## W (space group Im3̄m), Rh substituting for W at the (112) coherent twin boundary
DFT-r2SCAN results
Q_Bader(Rh), site nearest the fault plane: -0.84 e
distance between rhodium and its closest atom, for Rh on the site nearest the fault plane: 2.747 Å
Bader charge on Rh in the bulk-like region far from the fault: -0.85 e
shortest bond length of Rh in the bulk-like region away from the fault: 2.767 Å
relaxation volume at a bulk-like site far from the fault plane: -1.6 Å³

## Rh adatom on a free-standing 1H-MoTe₂ monolayer containing a single top-layer Te vacancy, landing site when arriving from above
r2SCAN+rVV10 results
Bader charge on the Rh atom: -0.45 e
Hirshfeld atomic spin moment, Rh: 0.41 μB
total spin moment of the cell: 1 μB
shortest Rh-Mo distance: 2.38 Å
shortest Rh-Te distance: 2.83 Å

## NiAl (space group Pm-3m), Rh on Al's site
DFT-r2SCAN results
Bader charge on Rh: -1.00 e
magnetic moment on the Rh atom: 0.0 μB
relaxation volume: 1.4 Å³
minimum Rh-Ni distance: 2.58 Å
minimum Rh-Al distance: 2.77 Å

## bare Rh(111) surface, surface Rh atom (bonded to 9 Rh, and to Ga of the adsorbate; level with the adsorbate-free surface's top heavy atom; one of 2 alike) beside reacted GaEt3 (split into C2H5Ga (on Rh) and 2 × C2H5 (on Rh)), at a coverage of 1.01/nm²
r2SCAN on r2SCAN+rVV10 geometries results
remark: other products may be lower
ground-state q_Bader(Rh): -0.21 e
atoms-in-molecules (AIM) charge on Rh with the core vacancy present and its charge counted: -0.30 e

## Rh adatom on a free-standing 1H-TaS₂ monolayer containing a single top-layer S vacancy, landing site when arriving from above
rev-vdW-DF2 results
Bader charge on the Rh atom: -0.57 e
Hirshfeld atomic spin moment, Rh: 0.00 μB
total spin moment of the cell: 0 μB
shortest Rh-Ta distance: 2.50 Å

## Rh_i in amorphous Ti₄₂C₁₇N₄₁, inserted into the largest voids, then relaxed, average over sites
DFT-r2SCAN results
remark: a learned potential made the glass
Bader charge of Rh at rest: 0.05 e
Bader volume of Rh at rest: 17.6 Å³
local moment on the Rh atom at its resting site: 0.0 μB
minimum interatomic distance to Rh at its resting site: 2.04 Å

## one Rh atom on free-standing monolayer 1H-NbS2 with one S vacancy in the upper face, where it lands from below
rev-vdW-DF2 results
Bader charge on the Rh atom: 0.01 e
Hirshfeld atomic spin moment, Rh: 0.00 μB
total spin moment of the cell: 0 μB
shortest Rh-S distance: 2.19 Å
shortest Rh-Nb distance: 2.71 Å

## an extra Rh atom in amorphous W39Si23N38, relaxed from the largest voids, mean over sites
DFT-r2SCAN results
remark: a learned potential made the glass
Bader charge of Rh at the saddle point of the lowest-barrier hop: -0.30 e
Bader atomic volume of Rh at the saddle point of the lowest-barrier jump: 18.8 Å³
Rh magmom at the transition state of the easiest hop: 0.1 μB
shortest interatomic distance to Rh at the saddle point of the minimum-barrier jump: 2.11 Å

## Rh_i in amorphous Ru₇₂B₂₈, inserted into the largest voids, then relaxed, average over sites
DFT-r2SCAN results
remark: a learned potential made the glass
Bader charge of Rh at the saddle point of the lowest-barrier hop: -0.25 e
Bader atomic volume of Rh at the saddle point of the lowest-barrier jump: 14.0 Å³
Rh magmom at the transition state of the easiest hop: 0.0 μB
shortest interatomic distance to Rh at the saddle point of the minimum-barrier jump: 2.07 Å

## Rh_i in amorphous SiO₂, charge q = +1, average of all cells
DFT-r2SCAN results
remark: a learned potential made the glass
Bader charge on the rhodium (Rh) atom at the migration transition state: 0.76 e
total spin moment at the transition state (TS) of the hop: 2 μB
Rh nearest-neighbor distance at the top of the migration barrier: 2.30 Å
E_strain(TS) of the amorphous host, migration: 0.49 eV

## an extra Rh atom in amorphous Ru50Ti50, relaxed from the largest voids, mean over sites
DFT-r2SCAN results
remark: a learned potential made the glass
Bader charge of Rh at the saddle point of the lowest-barrier hop: -1.20 e
Bader atomic volume of Rh at the saddle point of the lowest-barrier jump: 20.3 Å³
Rh magmom at the transition state of the easiest hop: 0.0 μB
shortest interatomic distance to Rh at the saddle point of the minimum-barrier jump: 2.33 Å

## Rh_i in amorphous Al₂O₃, q = 0, ensemble mean over amorphous models, lowest-energy site in each
DFT-r2SCAN results
remark: a learned potential made the glass
Bader charge on the Rh atom: -0.12 e
total spin moment of the cell: 1 μB

## Rh_i in amorphous Ni₆₀Nb₄₀, inserted into the largest voids, then relaxed, average over sites
DFT-r2SCAN results
remark: a learned potential made the glass
Bader charge of Rh at the saddle point of the lowest-barrier hop: -0.87 e
Bader atomic volume of Rh at the saddle point of the lowest-barrier jump: 17.3 Å³
Rh magmom at the transition state of the easiest hop: 0.0 μB
shortest interatomic distance to Rh at the saddle point of the minimum-barrier jump: 2.37 Å

## Rh_i in amorphous TiN, inserted into the largest voids, then relaxed, average over sites
DFT-r2SCAN results
remark: a learned potential made the glass
Bader charge of Rh at the saddle point of the lowest-barrier hop: -0.46 e
Bader atomic volume of Rh at the saddle point of the lowest-barrier jump: 18.9 Å³
Rh magmom at the transition state of the easiest hop: 0.0 μB
shortest interatomic distance to Rh at the saddle point of the minimum-barrier jump: 2.01 Å

## single Rh atom on freestanding pristine monolayer TiS₂ in the 1T phase, at its adsorption site
r2SCAN+rVV10 results
Bader charge on the Rh atom: 0.12 e
shortest Rh-S distance: 2.22 Å
shortest Rh-Ti distance: 2.76 Å

## one Rh atom on free-standing graphene with a single C vacancy, at 2% biaxial tension, where it lands
r2SCAN+rVV10 results
Bader charge on the Rh atom: 0.46 e
Hirshfeld atomic spin moment, Rh: 0.30 μB
total spin moment of the cell: 1 μB
shortest Rh-C distance: 1.88 Å

## Rh_Ru substitutional defect in amorphous Ru₅₀Ta₅₀, sample mean, one value per site
DFT-r2SCAN results
remark: a learned potential made the glass
Bader charge on the Rh atom: -0.99 e
VB(Rh): 16.8 Å³
local magnetic moment of Rh: 0.0 μB
minimum interatomic distance to Rh: 2.54 Å

## Rh_i in amorphous Ru₇₀Ta₃₀, inserted into the largest voids, then relaxed, average over sites
DFT-r2SCAN results
remark: a learned potential made the glass
Bader charge of Rh at rest: -0.78 e
Bader volume of Rh at rest: 16.1 Å³
local moment on the Rh atom at its resting site: 0.0 μB
minimum interatomic distance to Rh at its resting site: 2.49 Å

## Rh_i in amorphous Ti₃₈B₂₅N₃₇, inserted into the largest voids, then relaxed, average over sites
DFT-r2SCAN results
remark: a learned potential made the glass
Bader charge of Rh at the saddle point of the lowest-barrier hop: -0.43 e
Bader atomic volume of Rh at the saddle point of the lowest-barrier jump: 18.1 Å³
Rh magmom at the transition state of the easiest hop: 0.0 μB
shortest interatomic distance to Rh at the saddle point of the minimum-barrier jump: 2.11 Å

## Rh_i in amorphous WSi₂, inserted into the largest voids, then relaxed, average over sites
DFT-r2SCAN results
remark: a learned potential made the glass
Bader charge of Rh at rest: -1.06 e
Bader volume of Rh at rest: 17.3 Å³
local moment on the Rh atom at its resting site: 0.0 μB
minimum interatomic distance to Rh at its resting site: 2.37 Å

## α-Al₂O₃, point defect Rhᵢ, charge +3, atom: Rh with 6 O at 1.95 to 2.06 Å and 1 Al at 2.25 Å, part of the defect
DFT-r2SCAN results
Rh Bader charge q (ground state): 1.16 e

## an extra Rh atom in amorphous Ta75Si25, relaxed from the largest voids, mean over sites
DFT-r2SCAN results
remark: a learned potential made the glass
Bader charge of Rh at the saddle point of the lowest-barrier hop: -1.46 e
Bader atomic volume of Rh at the saddle point of the lowest-barrier jump: 19.2 Å³
Rh magmom at the transition state of the easiest hop: 0.0 μB
shortest interatomic distance to Rh at the saddle point of the minimum-barrier jump: 2.36 Å

## Rh_i in amorphous HfSiO₄, q = +3, ensemble mean over amorphous models, lowest-energy site in each
DFT-r2SCAN results
remark: a learned potential made the glass
Bader charge on the Rh atom: 1.38 e
total spin moment of the cell: 0 μB

## Mo (space group Im3̄m), Rh_Mo at the unstable stacking fault along the 1/2[11̄1] slip path on (110)
DFT-r2SCAN results
Q_Bader(Rh), site nearest the fault plane: -0.94 e
distance between rhodium and its closest atom, for Rh on the site nearest the fault plane: 2.66 Å
Bader charge on Rh in the bulk-like region far from the fault: -0.95 e
shortest bond length of Rh in the bulk-like region away from the fault: 2.764 Å
relaxation volume at a bulk-like site far from the fault plane: -1.6 Å³

## Ru (space group Fm3̄m), Rh_Ru at the ISF on the (111) plane
r2SCAN (VASP) results
Q_Bader(Rh), site nearest the fault plane: -0.2 e
closest rhodium–ruthenium contact at the position nearest the plane of the fault: 2.634 Å
off-center displacement of Rh at the site closest to the fault plane: 0.01 Å
Bader charge on Rh in the bulk-like region far from the fault: -0.2 e
d_min(Rh–Ru) far from the fault: 2.690 Å
distance of the Rh atom from its ideal site in the bulk-like region far from the fault: 0.00 Å

## Rh on Ru's site in amorphous Ru80P20, mean over sites
DFT-r2SCAN results
remark: a learned potential made the glass
Bader charge on the Rh atom: -0.19 e
VB(Rh): 14.4 Å³
local magnetic moment of Rh: 0.0 μB
minimum interatomic distance to Rh: 2.34 Å

## single Rh atom on Se-deficient freestanding monolayer InSe, one Se atom removed from the top surface, as adsorbed, bottom-side approach
r2SCAN+rVV10 results
Bader charge on the Rh atom: -0.03 e
Hirshfeld atomic spin moment, Rh: 0.74 μB
total spin moment of the cell: 1 μB
shortest Rh-Se distance: 2.41 Å
shortest Rh-In distance: 2.44 Å

## one Rh adatom on freestanding perfect h-BN monolayer with the in-plane lattice expanded by 6% biaxially, at its adsorption site
r2SCAN+rVV10 results
Bader charge on the Rh atom: 0.14 e
Hirshfeld atomic spin moment, Rh: 0.93 μB
total spin moment of the cell: 1 μB
shortest Rh-N distance: 2.09 Å
shortest Rh-B distance: 2.21 Å

## one Rh atom on free-standing monolayer 1H-MoS₂ with one S vacancy in the top face, under 4% biaxial tensile strain, as adsorbed, bottom-side approach
r2SCAN+rVV10 results
Bader charge on the Rh atom: 0.14 e
Hirshfeld atomic spin moment, Rh: 0.01 μB
total spin moment of the cell: 1 μB
shortest Rh-S distance: 2.17 Å
shortest Rh-Mo distance: 2.81 Å

## Rh_Ta substitutional defect in amorphous Ta₅₀N₃₂O₁₈, sample mean, one value per site
DFT-r2SCAN results
remark: a learned potential made the glass
Bader charge on the Rh atom: -0.31 e
VB(Rh): 16.5 Å³
local magnetic moment of Rh: 0.0 μB
minimum interatomic distance to Rh: 2.06 Å

## an extra Rh atom in fluorosilicate glass (SiOF) with 7% F, charge +1, mean over cells
DFT-r2SCAN results
remark: the glass is a bond-switching model
atoms-in-molecules charge of Rh in the pre-migration state: 0.76 e
net spin moment at the start of migration: 2 μB
Rh nearest-neighbor distance before migration: 2.33 Å
elastic strain energy of the glass network at the start of migration: 0.42 eV

## Rh_i in amorphous ZrB₂, inserted into the largest voids, then relaxed, average over sites
DFT-r2SCAN results
remark: a learned potential made the glass
Bader charge of Rh at rest: -0.93 e
Bader volume of Rh at rest: 17.4 Å³
local moment on the Rh atom at its resting site: 0.0 μB
minimum interatomic distance to Rh at its resting site: 2.09 Å